Calculations on Mo8Nb2Hf (110) (space group C2/m) (9.3 Å film) with vdW-DF3-opt1 (remark: doubtful: it includes the strain energy of another functional's geometry) yield a surface energy of 3.34 J/m2.
Calculations on the (110) surface of TiCo2Al2 (space group I4mm) (11.9 Å film) with r²SCAN yield a surface energy of 2.12 J/m2.
With r²SCAN, we obtain for B19 PtV (001) (space group Pmma) (19.0 Å film) a surface energy of 2.13 J/m2.
Calculations on the (010) surface of Ti2Te3 (space group C2/m) (3.7 Å film) with HSE06 (remark: doubtful: it includes the strain energy of another functional's geometry) yield a surface energy of 0.35 J/m2.
Calculations on Hg3SSe2 (010) (space group Cc) (19.3 Å film) with BEEF-vdW (remark: doubtful: it includes the strain energy of another functional's geometry) yield a surface energy of 0.21 J/m2.
Calculations on 4H-Ag (11-20) (space group P63/mmc) (7.2 Å film) with LDA (remark: doubtful: it includes the strain energy of another functional's geometry) yield a surface energy of 1.28 J/m2. In the lab, Ag (phase not stated) shows a mean surface energy of 1.12 J/m² (at melting point).
Calculations on Ni5Si (010) (space group Cmmm) (20.4 Å film) with PET-OMat-S (machine-learned potential) yield a surface energy of 2.37 J/m2.
With SevenNet-0 (machine-learned potential), we obtain for double perovskite CoCa2TeO6 (010) (11.2 Å film) a surface energy of 1.00 J/m2.
With PBEsol, we obtain for the (010) surface of La2IrPd (space group Amm2) (3.9 Å film) a surface energy of 1.04 J/m2.
Calculations on Mo4TaTi (010) (space group Cmmm) (4.8 Å film) with EAM (force field) yield a surface energy of 2.46 J/m2.
With PBEsol, we obtain for ZnCaBa (010) (space group C2/m) (8.9 Å film) a surface energy of 0.49 J/m2.
Calculations on Ni2PtCo (110) (space group P4mm) (7.4 Å film) with PBEsol yield a surface energy of 2.48 J/m2.
Calculations on the (11-20) surface of Y3Se2 (space group R-3m) (7.8 Å film) with PET-OMAD-S (machine-learned potential) yield a surface energy of 0.98 J/m2.
With HSE06, we obtain for Cu3LaGe2 (10-10) (space group P63/mmc) (7.1 Å film) (remark: doubtful: it includes the strain energy of another functional's geometry) a surface energy of 1.37 J/m2.
With r2SCAN+D3(BJ)-ATM, we obtain for Ga4V2Zr (101) (space group I4/mmm) (12.0 Å film) a surface energy of 1.86 J/m2.
Calculations on Na2RbSbO4 (100) (space group I-42m) (11.9 Å film) with r2SCAN+D3(BJ)-ATM yield a surface energy of 0.67 J/m2.